| Formula | System | Method | Remark | ⁶⁷Zn NQCC (C_Q) [MHz] | Asymmetry parameter of the nuclear quadrupole interaction |
|---|---|---|---|---|---|
| amorphous InGaZnO4 of low density (5.53 g/cm³) | Zn atom (bonded to 4 O; 2.91 Å from the defect) at interstitial H (charge -1; as H on metal; nearest metals Zn at 1.6 Å, Zn at 1.7 Å, Zn at 2.9 Å, Zn at 3.1 Å and In at 3.3 Å) | DFT-r2SCAN | such values missed their lab check; a learned potential made the glass; usually not the lowest form at this charge | 22.4 | 0.32 |